Compound, System, Theory, Remark, log10 of the relative uptake rate on Cu(111) versus SiO2 at 150 °C, log10 of the relative uptake rate on Cu(111) versus SiO2 at 250 °C, log10 of the relative uptake rate on Cu(111) versus SiO2 at 350 °C
clean Cu(111) compared with amorphous SiO2 with an OH density of 4.1 nm⁻², "initial uptake of (cyclopentadienyl)tris(dimethylamido)hafnium after the inhibitor pyrrole (100 Pa; a full layer wherever it stays), precursor at 10 Pa", transition-state theory on optB88-vdW//r2SCAN+rVV10 (no better than guessing on published processes), "r2SCAN+rVV10 missed its lab check on sticking probabilities; first steps on ideal surfaces, not a film's selectivity; one patch of a glass that a learned potential made; the slab has a lower form; this approach missed its lab check on selectivity; uptake on Cu(111) is rough; uptake on SiO2 is rough", -0.1, -0.8, -1.6